According to optB88-vdW//rev-vdW-DF2, the reaction AlH3(N(CH3)3)* → AlH2(N(CH3)3)* + H* on Al-terminated Al3Ti(110) precovered with 15.0 F per nm² (surface cell area 1.4 nm²) (remark: the same calculation in rev-vdW-DF2 missed its lab check on clean surfaces' barriers; the surface itself rearranges; the layer rearranges into a lower form than its reference; an adsorbed state may be short-lived; it may split as it lands; the layer has a lower arrangement that the search missed; the barrier may be far too high, as the path may not begin at the reactant's lowest pose; counts from the reactant's rearranged layer; the top may be too high, as its layer is in a higher form than the reactant's; may include a further rebuilding of the surface) has an activation barrier relative to the adsorbed reactant of 1.01 eV.
At the HSE level, F_{O}-Zn_{In} in bixbyite In2O3 (ground-state configuration in each charge state) (remark: the supercell may bias an open shell's anisotropy; not checked against measurements) shows a hydrostatic strain-induced shift in formation energy for charge state q = +1 at ΔV/V = -1.5%, with EF at the valence band maximum of -40 meV, a hydrostatic strain-induced shift in formation energy for charge state q = +1 at ΔV/V = +1.5%, with EF at the valence band maximum of 32 meV, a ΔEf at -2% biaxial strain in the (001) plane, lowest-energy defect orientation, q = +1, EF = E_VBM of -140 meV, a ΔEf at +2% biaxial strain in the (001) plane, lowest-energy defect orientation, q = +1, EF = E_VBM of -24 meV, a formation enthalpy change of the defect in charge state +1 with uniaxial loading along [110] to -1% strain, preferred orientation, Fermi energy at the valence-band edge of -62 meV and a formation enthalpy change of the defect in charge state +1 with uniaxial loading along [110] to +1% strain, preferred orientation, Fermi energy at the valence-band edge of -17 meV.
At the ωB97X-D3(BJ) level, gaseous AsH2(hmds)⁻ (doublet, in loosely held pieces, anion of: (bis(trimethylsilyl)amino)arsine) shows a zero-point energy of 6.583 eV.
According to r²SCAN, V_{Ge}-H_{i} in α-quartz GeO2 [P3121, no. 152] (charge -3, C1 symmetry, local vibrational mode: the highest of 3, mainly a stretch of O-H) has a mode kinetic energy fraction on the defect H of 0.91, a fraction of the mode's kinetic energy on one O atom 1.05 Å from the defect H atom of 0.09 and a vibration angle of the defect's H atom with respect to the c-axis of 6 deg.
According to r²SCAN-D4/SMD//B3LYP-D4 with no outer waters and a literature proton hydration energy, the dissociation of aqueous [Co(H3SiO4)(H2O)5]²⁺ into [Co(H3SiO4)(OH)(H2O)4]⁺ and H⁺ (ligand, in any protonation state: silicate) (remark: the same calculation in ωB97M-V/SMD missed its lab check; the method's mean absolute error on like measurements is 4.0 log units) has an acid ionization constant (pK_a) at 25 °C of -2.0.
According to rev-vdW-DF2, SiH2Cl2 adsorbed on Si-terminated PtSi(011) (axes b < a < c) precovered with 4.4 PF3 per nm² (surface cell area 1.58 nm²) (remark: the layer has a lower arrangement that the search missed; the search may have missed a lower arrangement of the layer) has an adsorbate Cl–Si bond length of 2.06 Å and an adsorbate Si–H bond length of 1.48 Å.
At the r²SCAN+rVV10 level, the band of the antisymmetric N-C stretch of CH3 bonded to N (2 modes per cell) at the reacting site after the step N-H* + Hf(NMe2)4 → N-Hf(NMe2)3* + HNMe2 on β-Si3N4(0001) (NH2: 6.0 nm⁻², NH: 6.0 nm⁻²) (cell area 1.5 nm²) (remark: such values missed their lab check in r2SCAN+rVV10; the product may have lower forms) shows a harmonic vibrational frequency (intensity-weighted average) of 1169 cm⁻¹.
At the r²SCAN+rVV10 level, monoclinic (P21/c) ZrO2 with S on 1.56% of the anion sites (unstrained Zr32O63S supercell) shows a ρ of 5.857 g/cm^3 and an effective polar vibrational mode frequency of 341 cm⁻¹.
At the r²SCAN+rVV10 level, the band of the antisymmetric deformation of CH3 bonded to O (2 modes per cell) at the reacting site before the step OMe* + H* → MeOH (earlier: MeOH dissociates at a bond to H) on clean Ir(111) (cell area 1.0 nm²) (remark: not checked against measurements) shows an IIR per cell (E ⊥ surface) of 1.6 km/mol.
At the r²SCAN level, B_{Be}-F_{O} in wurtzite BeO (charge +1, Cs symmetry, atom: the defect's B, with 3 O as neighbours) shows an Einstein frequency along the stiffest axis (all other atoms fixed) of 776 cm⁻¹, a ν̃_E (intermediate-stiffness axis, all other atoms fixed) of 754 cm⁻¹ and an Einstein wavenumber along the softest principal axis (all other atoms fixed) of 734 cm⁻¹.
At the HSE level, near-interface C_Si in SiO2/4H-SiC (polar faces) (0.9 Å into the amorphous SiO2 from interface 2, the C face, (000-1), of 4H-SiC against SiO2, at a site bonded to 1 C + 3 O) (remark: one site in one model) shows a net spin polarization N↑ − N↓ in charge state -2 of 0.00 μB, a d(C–O), shortest bond of the C atom, q = -2 of 1.403 Å and an IAO charge of the C atom, charge state -2 of 0.09 e.
At the HISS level, C on Si's site next to N on Si's site in diamond cubic Si [Fd-3m] (net spin 1 μB at charge 0 and 0 μB at charge -1) (remark: from an extrapolated curve; such barriers missed their lab check, and real ones can be far lower) shows a classical hole-capture energy barrier from the crossing of the configuration-coordinate curves, initial charge -1 of 0.98 eV.